First-principles data

At the DFT-r2SCAN level, an O atom (bonded to 1 Ga and 2 Zn; 3.68 Å from the defect) at an O vacancy with one H 2.9 Å away (charge -1; as H on metal; the missing O was bonded to 4 Zn; the metals nearest to the vacant site are Zn at 1.1 Å, Zn at 1.6 Å, Zn at 2.2 Å, Zn at 3.2 Å and Zn at 3.3 Å) in a-In–Ga–Zn–O with cation ratio In:Ga:Zn = 1:1:4 (remark: such values missed their lab check; a learned potential made the glass; metals trap two of the electrons, and in HSE06 such forms are almost never as stable as charge +1; includes a lasting rearrangement of the glass) shows a quadrupole coupling C_Q of ¹⁷O of 5.13 MHz and a field-gradient asymmetry η of 0.44.
At the LAK on r2SCAN geometries level, an O atom (bonded to 1 In and 3 Zn; 3.65 Å from the defect) at interstitial H (charge +1; as a hydroxyl; nearest metals Zn at 2.5 Å, Ga at 2.5 Å, Zn at 2.5 Å, In at 2.7 Å and In at 2.7 Å) in a-In–Ga–Zn–O with cation ratio In:Ga:Zn = 2:1:2 (remark: such values missed their lab check; a learned potential made the glass; includes a lasting rearrangement of the glass) shows a quadrupole coupling C_Q of ¹⁷O of -1.88 MHz.
At the DFT-r2SCAN level, an O atom (bonded to 2 Ga and 1 Zn; 3.81 Å from the defect) at an O vacancy with one H 4.0 Å away (charge -1; as H on metal; the missing O was bonded to 2 Ga and 2 Zn; the metals nearest to the vacant site are Ga at 1.3 Å, Zn at 1.8 Å, Zn at 2.0 Å, Zn at 3.1 Å and Ga at 3.6 Å) in a-In–Ga–Zn–O with cation ratio In:Ga:Zn = 1:3:6 (remark: such values missed their lab check; a learned potential made the glass; metals trap two of the electrons, and in HSE06 such forms are almost never as stable as charge +1; includes a lasting rearrangement of the glass) shows a quadrupole coupling C_Q of ¹⁷O of 4.37 MHz and a field-gradient asymmetry η of 0.84.
According to HSE06 on r2SCAN geometries, an O atom (bonded to 3 Ga; 2.77 Å from the defect) at an O vacancy (charge 0; the missing O was bonded to 3 Ga; nearest metals Ga at 1.4 Å, Ga at 1.7 Å, Ga at 2.1 Å, Ga at 3.1 Å and Ga at 3.6 Å) in a-InGaO (In:Ga = 1:5) (remark: such values missed their lab check; a learned potential made the glass; the sign means little, as η is near 1) has a quadrupole coupling C_Q of ¹⁷O of -2.82 MHz.
At the LAK on r2SCAN geometries level, an O atom (bonded to 1 In and 3 Zn; 2.36 Å from the defect) at interstitial H (charge -1; as H on metal; nearest metals Zn at 1.6 Å, Zn at 1.9 Å, In at 2.2 Å, Zn at 3.0 Å and Zn at 3.1 Å) in a-InZnO (In:Zn = 1:3) (remark: such values missed their lab check; a learned potential made the glass; usually not the lowest form at this charge) shows a quadrupole coupling C_Q of ¹⁷O of 2.58 MHz.
According to LAK on r2SCAN geometries, an O atom (bonded to 4 In; 2.81 Å from the defect) at an O vacancy (charge +2; the missing O was bonded to 3 In; nearest metals In at 2.3 Å, In at 2.3 Å, In at 2.4 Å, Zn at 3.1 Å and In at 3.6 Å) in amorphous In-Zn oxide (In:Zn = 2:1) (remark: such values missed their lab check; a learned potential made the glass) has a quadrupole coupling C_Q of ¹⁷O of 1.36 MHz.
According to HSE06 on r2SCAN geometries, an O atom (bonded to 1 Ga and 2 Zn; 2.79 Å from the defect) at an O vacancy holding two H (charge +2; as one H on metal and a hydroxyl; the missing O was bonded to 1 Ga and 3 Zn; nearest metals Ga at 1.7 Å, Zn at 2.1 Å, Zn at 2.1 Å, Zn at 2.3 Å and Zn at 3.4 Å) in amorphous Ga-Zn oxide (Ga:Zn = 1:5) (remark: such values missed their lab check; a learned potential made the glass) has a quadrupole coupling C_Q of ¹⁷O of 4.88 MHz.
At the DFT-r2SCAN level, an O atom (bonded to 1 In, 1 Ga and 1 Zn at 1.82 to 2.10 Å) in a-In–Ga–Zn–O with cation ratio In:Ga:Zn = 4:1:1 (quenched sample no. 5, free of defects) (remark: such values missed their lab check; a learned potential made the glass) shows a quadrupole coupling C_Q of ¹⁷O of 4.69 MHz and a field-gradient asymmetry η of 0.48.
According to DFT-r2SCAN, an O atom (bonded to 2 Ga and 1 Zn; 3.93 Å from the defect) at an O vacancy (charge 0; the missing O was bonded to 1 Ga and 3 Zn; nearest metals Zn at 1.6 Å, Zn at 1.6 Å, Zn at 1.9 Å, Ga at 2.2 Å and Ga at 3.2 Å) in amorphous Ga-Zn oxide (Ga:Zn = 1:1) (remark: such values missed their lab check; a learned potential made the glass; the sign means little, as η is near 1) has a quadrupole coupling C_Q of ¹⁷O of -4.31 MHz and a field-gradient asymmetry η of 0.97.
According to LAK on r2SCAN geometries, an O atom (bonded to 4 In; 2.60 Å from the defect) at interstitial H (charge -1; as H on metal; nearest metals In at 1.9 Å, In at 1.9 Å, In at 2.4 Å, In at 3.1 Å and In at 3.2 Å) in a-InGaO (In:Ga = 3:1) (remark: such values missed their lab check; a learned potential made the glass; usually not the lowest form at this charge) has a quadrupole coupling C_Q of ¹⁷O of -2.39 MHz.
According to DFT-r2SCAN, an O atom (bonded to 2 Ga and 1 Zn; 3.66 Å from the defect) at interstitial H (charge -1; as a hydroxyl; nearest metals Ga at 2.4 Å, Ga at 2.6 Å, Ga at 2.7 Å, Zn at 3.0 Å and Ga at 3.2 Å) in amorphous Ga-Zn oxide (Ga:Zn = 5:1) (remark: such values missed their lab check; a learned potential made the glass; metals trap two of the electrons; the sign means little, as η is near 1) has a quadrupole coupling C_Q of ¹⁷O of -2.69 MHz and a field-gradient asymmetry η of 0.93.
According to LAK on r2SCAN geometries, an O atom (bonded to 2 In and 2 Ga; 3.32 Å from the defect) at interstitial H (charge +1; as a hydroxyl; nearest metals Ga at 2.3 Å, In at 2.7 Å, Ga at 3.1 Å, In at 3.3 Å and Ga at 3.3 Å) in a-InGaO (In:Ga = 1:2) (remark: such values missed their lab check; a learned potential made the glass) has a quadrupole coupling C_Q of ¹⁷O of 1.40 MHz.
According to HSE06 on r2SCAN geometries, an O atom (bonded to 1 In and 2 Ga; 3.44 Å from the defect) at an O vacancy (charge +2; the missing O was bonded to 1 In and 1 Ga; nearest metals In at 2.3 Å, Zn at 2.9 Å, Ga at 3.1 Å, In at 3.2 Å and In at 3.3 Å) in InGaZnO4 quenched into the amorphous state at 3 K ps⁻¹ (remark: such values missed their lab check; a learned potential made the glass; includes a lasting rearrangement of the glass) has a quadrupole coupling C_Q of ¹⁷O of -3.83 MHz.
According to HSE06 on r2SCAN geometries, an O atom (bonded to 3 In and 1 Ga at 1.89 to 2.62 Å) in a-In–Ga–Zn–O with cation ratio In:Ga:Zn = 2:1:1 (quenched sample no. 8, free of defects) (remark: such values missed their lab check; a learned potential made the glass; the sign means little, as η is near 1) has a quadrupole coupling C_Q of ¹⁷O of -4.04 MHz.
According to LAK on r2SCAN geometries, an O atom (bonded to 2 In, 1 Ga and 1 Zn; 3.10 Å from the defect) at an O vacancy (charge +2; the missing O was bonded to 2 In and 2 Ga; nearest metals Ga at 2.4 Å, In at 2.5 Å, Ga at 2.6 Å, In at 2.9 Å and In at 3.6 Å) in a-In–Ga–Zn–O with cation ratio In:Ga:Zn = 2:3:1 (remark: such values missed their lab check; a learned potential made the glass) has a quadrupole coupling C_Q of ¹⁷O of -2.58 MHz.
According to HSE06 on r2SCAN geometries, an O atom (bonded to 3 In at 2.04 to 2.10 Å) in a-In–Ga–Zn–O with cation ratio In:Ga:Zn = 3:1:1 (quenched sample no. 6, free of defects) (remark: such values missed their lab check; a learned potential made the glass) has a quadrupole coupling C_Q of ¹⁷O of 5.69 MHz.
At the DFT-r2SCAN level, an O atom (bonded to 4 In at 2.08 to 2.26 Å) in a-InZnO (In:Zn = 5:1) (quenched sample no. 7, free of defects) (remark: such values missed their lab check; a learned potential made the glass) shows a quadrupole coupling C_Q of ¹⁷O of -2.24 MHz and a field-gradient asymmetry η of 0.09.
According to DFT-r2SCAN, an O atom (bonded to 4 Zn; 3.67 Å from the defect) at an O vacancy (charge 0; the missing O was bonded to 4 Zn; nearest metals Zn at 1.4 Å, Zn at 1.4 Å, Zn at 1.7 Å, Zn at 3.1 Å and Zn at 3.4 Å) in a-GaZnO (Ga:Zn = 1:2) (remark: such values missed their lab check; a learned potential made the glass) has a quadrupole coupling C_Q of ¹⁷O of 2.36 MHz and a field-gradient asymmetry η of 0.33.
At the LAK on r2SCAN geometries level, an O atom (of a hydroxyl; neighbours Zn at 1.99 Å (which has 4 O), Zn at 2.15 Å (4 O), Zn at 2.18 Å (5 O); H at 0.997 Å; 1.0 Å from the defect) at interstitial H (charge +1; as a hydroxyl; nearest metals Zn at 2.2 Å, Zn at 2.4 Å, Zn at 2.6 Å, Zn at 2.7 Å and In at 2.8 Å) in a-InZnO (In:Zn = 1:5) (remark: such values missed their lab check; a learned potential made the glass) shows a quadrupole coupling C_Q of ¹⁷O of -4.11 MHz and a field-gradient asymmetry η of 0.28.
At the DFT-r2SCAN level, an O atom (bonded to 3 In; to 4 In without the defect; 3.63 Å from the defect) at interstitial H (charge +1; as a hydroxyl; nearest metals In at 2.4 Å, In at 2.7 Å, In at 2.7 Å, In at 2.8 Å and In at 2.8 Å) in In2O3 in the amorphous state (remark: such values missed their lab check; a learned potential made the glass) shows a quadrupole coupling C_Q of ¹⁷O of 3.46 MHz and a field-gradient asymmetry η of 0.60.
According to HSE06 on r2SCAN geometries, an O atom (bonded to 2 In and 1 Ga; to 2 In and 2 Ga without the defect; 2.78 Å from the defect) at an O vacancy holding two H (charge 0; as two H on metals; the missing O was bonded to 3 In and 1 Ga; nearest metals In at 1.9 Å, In at 2.1 Å, Ga at 2.4 Å, In at 2.5 Å and In at 3.9 Å) in a-InGaO (In:Ga = 1:1) (remark: such values missed their lab check; a learned potential made the glass) has a quadrupole coupling C_Q of ¹⁷O of 4.60 MHz.
According to DFT-r2SCAN, an O atom (bonded to 3 Ga; 3.00 Å from the defect) at an O vacancy (charge 0; the missing O was bonded to 2 Ga and 1 Zn; nearest metals Ga at 1.2 Å, Ga at 1.5 Å, Zn at 2.7 Å, Ga at 3.5 Å and Zn at 3.6 Å) in a-GaZnO (Ga:Zn = 2:1) (remark: such values missed their lab check; a learned potential made the glass; includes a lasting rearrangement of the glass) has a quadrupole coupling C_Q of ¹⁷O of 5.59 MHz and a field-gradient asymmetry η of 0.29.
At the LAK on r2SCAN geometries level, an O atom (bonded to 2 In and 1 Zn; 3.00 Å from the defect) at interstitial H (charge -1; as a hydroxyl; nearest metals Zn at 2.6 Å, In at 2.7 Å, Ga at 2.8 Å, Zn at 2.8 Å and In at 2.8 Å) in amorphous In-Ga-Zn oxide (In:Ga:Zn = 5:1:6) (remark: such values missed their lab check; a learned potential made the glass; it may ionize in a larger cell; metals trap two of the electrons, and in HSE06 such forms are almost never as stable as charge +1) shows a quadrupole coupling C_Q of ¹⁷O of 2.86 MHz.
According to DFT-r2SCAN, an O atom (bonded to 2 In and 2 Ga; to 1 In and 2 Ga without the defect; 3.11 Å from the defect) at interstitial H (charge -1; as H on metal; nearest metals Ga at 1.8 Å, In at 1.9 Å, Ga at 2.8 Å, Ga at 3.0 Å and Zn at 3.2 Å) in amorphous In-Ga-Zn oxide (In:Ga:Zn = 1:4:1) (remark: such values missed their lab check; a learned potential made the glass; usually not the lowest form at this charge) has a quadrupole coupling C_Q of ¹⁷O of 3.11 MHz and a field-gradient asymmetry η of 0.64.
According to DFT-r2SCAN, an O atom (bonded to 3 In and 1 Ga at 1.86 to 2.36 Å) in amorphous In-Ga-Zn oxide (In:Ga:Zn = 10:1:1) (defect-free, quenched sample 5) (remark: such values missed their lab check; a learned potential made the glass) has a quadrupole coupling C_Q of ¹⁷O of 2.41 MHz and a field-gradient asymmetry η of 0.89.
At the LAK on r2SCAN geometries level, an O atom (bonded to 3 In and 1 Ga; 2.75 Å from the defect) at interstitial H (charge -1; as H on metal; nearest metals In at 2.0 Å, In at 2.0 Å, Ga at 3.0 Å, Ga at 3.2 Å and In at 3.5 Å) in a-InGaO (In:Ga = 2:1) (remark: such values missed their lab check; a learned potential made the glass; usually not the lowest form at this charge; includes a lasting rearrangement of the glass; the sign means little, as η is near 1) shows a quadrupole coupling C_Q of ¹⁷O of -2.46 MHz.
According to DFT-r2SCAN, an O atom (bonded to 3 In and 1 Ga; to 3 In without the defect; 2.24 Å from the defect) at an O vacancy holding two H (charge +2; as one H on metal and a hydroxyl; the missing O was bonded to 1 In, 1 Ga and 1 Zn; nearest metals Zn at 1.9 Å, Ga at 1.9 Å, In at 2.3 Å, Ga at 3.3 Å and In at 3.7 Å) in a-In–Ga–Zn–O with cation ratio In:Ga:Zn = 3:2:1 (remark: such values missed their lab check; a learned potential made the glass) has a quadrupole coupling C_Q of ¹⁷O of -1.83 MHz and a field-gradient asymmetry η of 0.38.
According to DFT-r2SCAN, an O atom (bonded to 3 Ga at 1.86 to 1.95 Å) (the lower in coupling of 2 such) in Ga2O3 in the amorphous state (quenched sample no. 6, free of defects) (remark: such values missed their lab check; a learned potential made the glass) has a quadrupole coupling C_Q of ¹⁷O of 6.06 MHz and a field-gradient asymmetry η of 0.53.